Calculated properties

Formula; Space group; Theory; Result
Zr2VNi9; P4/mmm; r2SCAN meta-GGA; site moments (V) 1.14 μB
C11H10Br2N4; C2/c; r²SCAN+rVV10; "nearest neighbours (H–N) 1.03 Å; nearest neighbours (C–H) 1.08 Å; nearest neighbours (C–N) 1.33 Å; nearest neighbours (C–C) 1.38 Å; nearest neighbours (C–Br) 1.89 Å"
Sc2Mn3Ir; C2/m; r2SCAN meta-GGA; states at the Fermi level 0.74 per eV per atom
Hf4ZrN6; Cmcm; r2SCAN meta-GGA; "colour CIELAB (L*) 49; colour CIELAB (a*) 10; colour CIELAB (b*) -2; colour CIELAB (C*) 10"
RuIr3O8; Immm; r2SCAN meta-GGA; "sizes of spin moments (with spin-orbit coupling, Ru) 0.44 μB; net spin moment (with spin-orbit coupling) 0.58 μB per formula unit"
Rh5Be6Zn; Immm; r2SCAN meta-GGA; formation energy -0.65 eV per atom
Ca2MoNi3P4; P-4m2; r2SCAN meta-GGA; "permittivity at 633 nm (ε1) 1.0; permittivity at 633 nm (ε2) 20"
VMnGa2; P4/mmm; r2SCAN meta-GGA; "states at the Fermi level per eV per atom of its element (V 3d) 0.67; states at the Fermi level per eV per atom of its element (Mn 3d) 0.46; states at the Fermi level per eV per atom of its element (Ga 4s) 0.008; states at the Fermi level per eV per atom of its element (Ga 4p) 0.085"
Sc3MnPd2; Pmmm; r2SCAN meta-GGA; "site moments (Mn) 3.70 μB; site moments (Pd) 0.04 μB"
Ti12Sb3Te; Pmmm; r2SCAN meta-GGA; states at the Fermi level 0.74 per eV per atom
ordered Ba1.5Sr0.5Si; Pmc21; r2SCAN meta-GGA; "electron mass (along c) 0.52 m_e; electron mass (along a) 0.55 m_e; electron mass (along b) 0.87 m_e"
La4ON3; Cmmm; r2SCAN meta-GGA; "elastic constant (C44) 67.5 GPa; elastic constant (C55) 75.0 GPa; elastic constant (C66) 66.9 GPa"
Ti5Rh6Ge; P2/m; r2SCAN meta-GGA; "elastic constant (C11) 331 GPa; elastic constant (C12) 141 GPa; elastic constant (C13) 160 GPa; elastic constant (C22) 338 GPa; elastic constant (C23) 132 GPa; elastic constant (C33) 337 GPa"
RbBiMn2Cl8; P-1; r²SCAN+U+rVV10 shifted to the HSE06 gap; "onset of direct absorption at 1 per μm 4.09 eV; theoretical onset above band gap 0.02 eV; onset of direct absorption at 10 per μm 4.42 eV; direct absorption at 589 nm 0.00 per μm; efficiency of an ideal solar cell 0.5 μm thick by direct absorption 0.0 %"
La3Pt3Zn; Cmcm; r2SCAN meta-GGA; "permittivity at 633 nm (ε1) -6.5; permittivity at 633 nm (ε2) 16"
Sr2Ca2Mn3TiO12; Pm; r²SCAN+U; bulk modulus 188 GPa
C8H2O4Br4; C2/m; r²SCAN+rVV10; "mean Bader charge (C) 0.44 e; mean Bader charge (H) 0.66 e; mean Bader charge (O) -1.22 e; mean Bader charge (Br) 0.01 e"
Mn2AlSi; I4/mmm; r2SCAN meta-GGA; "mean Bader basin volume (Mn) 12.8 Å³; mean Bader basin volume (Al) 7.5 Å³; mean Bader basin volume (Si) 18.4 Å³"
Sc2ZrZnC; P4/mmm; r2SCAN meta-GGA; "colour CIELAB (L*) 74; colour CIELAB (a*) -6; colour CIELAB (b*) -6; colour CIELAB (C*) 9"
Zr2Pd4In3; P-3m1; r2SCAN meta-GGA; "wavelength (dip in reflectance) 630 nm; reflectance (dip in reflectance) 44 %"
La2Mg2Ni15; R-3m; r2SCAN meta-GGA; "mean Bader charge (La) 1.43 e; mean Bader charge (Mg) 1.56 e; mean Bader charge (Ni) -0.40 e"
CaRhGe; P21/c; r2SCAN meta-GGA; resistivity times mean free path along worst axis 56.4 ×10⁻¹⁶ Ω m²
Zn2SiO4; Pbca; r2SCAN meta-GGA; "gap slope with pressure 36.9 meV/GPa; theoretical gap slope with log volume -4.38 eV; theoretical least direct gap slope with log volume -3.56 eV; hydrostatic bulk modulus 119 GPa"
TiPN3; Amm2; r2SCAN meta-GGA; "energy above hull 124 meV/atom; cohesive energy 5.46 eV/atom; density 3.15 g/cm³"